Computed values

We ran DFT (r2SCAN) on GeSi3 (P-4m2) and found that its V/N is 20.7 Å^3/atom.